IrRh3Zr4 (I4/mmm)
functional: r2SCAN meta-GGA
average Bader volume of Zr: 13.3 Å3
average Bader volume of Rh: 21.4 Å3
average Bader volume of Ir: 24.6 Å3

Bi2AcTlO6 (R3)
functional: r2SCAN meta-GGA
nearest-neighbour Bi–O distance: 2.19 Å
nearest-neighbour Tl–O distance: 2.25 Å
nearest-neighbour Ac–O distance: 2.44 Å

Hf2Ru5B2As (P4/mbm)
functional: r2SCAN meta-GGA
imaginary part of the interband dielectric function at 0.5 eV: 23
imaginary part of the interband dielectric function at 0.75 eV: 15
imaginary part of the interband dielectric function at 1 eV: 13
imaginary part of the interband dielectric function at 1.25 eV: 11
imaginary part of the interband dielectric function at 1.5 eV: 14
imaginary part of the interband dielectric function at 2 eV: 22

Al4NiSrSi2 (P4/mmm)
functional: r2SCAN meta-GGA
Drude plasma energy ħΩ_p: 3.50 eV
rms electron group velocity at EF: 6.52 ×10⁵ m/s
figure of merit ρ0λ: 28.1 ×10⁻¹⁶ Ω m²
lowest free-carrier plasma energy: 3.09 eV
highest plasma frequency ωp in any direction: 3.69 eV
ρλ product along the best axis: 26.6 ×10⁻¹⁶ Ω m²

Rh2Co3La8 (C2/m)
functional: r2SCAN meta-GGA
ρλ figure of merit along the worst transport axis: 30.1 ×10⁻¹⁶ Ω m²

Ga2PdRh (P4/mmm)
functional: r2SCAN meta-GGA
average volume per atom: 14 Å^3/atom

Ga2Cu4Sc (R-3m)
functional: r2SCAN meta-GGA
absorption cross section per particle volume (C_abs/V) for a small sphere immersed in water, 400 to 700 nm: 26 μm²/μm³
absorption cross section per particle volume (C_abs/V) for a small sphere immersed in water, 700 to 1350 nm: 2.9 μm²/μm³

Pt6Ba2AsP (R-3m)
functional: r2SCAN meta-GGA
⟨q_Bader⟩(Ba): 1.37 e
⟨q_Bader⟩(Pt): -0.50 e
⟨q_Bader⟩(As): 0.12 e
⟨q_Bader⟩(P): 0.13 e

C8H12N2O8Zn (P21/c)
functional: r²SCAN+rVV10
46 component of the elastic stiffness tensor in Voigt notation: -1.2 GPa

Ti3NiTe6 (R-3)
functional: r2SCAN meta-GGA
Ni 3d orbital occupancy per atom: 8.9
centre of gravity of the occupied Ni 3d states with respect to the Fermi energy: -2.07 eV
Ti 3d orbital occupancy per atom: 2.9
centre of gravity of the occupied Ti 3d states with respect to the Fermi energy: -2.29 eV
Te 5s orbital occupancy per atom: 1.8
centre of gravity of the occupied Te 5s states with respect to the Fermi energy: -11.63 eV

InV6Si (Pm-3)
functional: r2SCAN meta-GGA
calculated band gap: 0.0 eV

Ga8Pd4Ca (I4/mmm)
functional: r2SCAN meta-GGA
11 component of the elastic stiffness tensor in Voigt notation: 187 GPa
12 component of the elastic stiffness tensor in Voigt notation: 83.7 GPa
13 component of the elastic stiffness tensor in Voigt notation: 67.7 GPa
33 component of the elastic stiffness tensor in Voigt notation: 178 GPa
44 component of the elastic stiffness tensor in Voigt notation: 42.4 GPa
66 component of the elastic stiffness tensor in Voigt notation: 42.4 GPa

Al2Ga2Hf3 (Immm)
functional: r2SCAN meta-GGA
EFG Vzz (Ga): 4.93 ×10²¹ V/m²
ηQ(Ga): 0.23
absolute value of the nuclear quadrupole coupling constant of gallium: 20.4 MHz
highest zero-field quadrupole resonance frequency of the Ga nuclei: 10.3 MHz
EFG Vzz (Al): 1.40 ×10²¹ V/m²
ηQ(Al): 0.36

InHf (P4/mmm)
functional: r2SCAN meta-GGA
absorption cross section per particle volume (C_abs/V) for a small sphere immersed in water, 400 to 700 nm: 14 μm²/μm³
absorption cross section per particle volume (C_abs/V) for a small sphere immersed in water, 700 to 1350 nm: 7.0 μm²/μm³

PtRhW2 (P4/mmm)
functional: r2SCAN meta-GGA
lightness (L*): 82
a* (CIELAB colour): 0.00
yellowness (b*): 1
metric chroma C*ab: 1

Sr2FeCuSn4 (Amm2)
functional: r2SCAN meta-GGA
log-log slope of magnetic moment versus volume: 0.62
hydrostatic bulk modulus: 51.6 GPa